Calculated properties

HSE06 predicts that the (O_P–Zn_In) defect complex in zinc-blende indium phosphide (space group F-43m) has a net spin magnetic moment ms at defect charge 0 of 0 μ_B.
r2SCAN gives gamma-copper(I) chloride(110) surface (top layer a half-occupied layer of CuCl, then CuCl) a surface formation energy of 0.12 J m⁻².
r2SCAN predicts that a dilute Cu impurity in Cu3Au-type InSc3 (remark: it replaces In; with a chemical potential of -1.46 eV for the replaced atom) has a ΔH_sol (elemental solute reference) of 0.38 eV.
HSE06 predicts that the (Sn_Hf–Sn_Hf) defect complex in monoclinic hafnium oxide (remark: some electrons of Sn_Hf–Sn_Hf(-4) may be the host's own; the host may rearrange around Sn_Hf–Sn_Hf(-4)) has an Eb (positive = bound) for Fermi level at the conduction band minimum of -0.53 eV.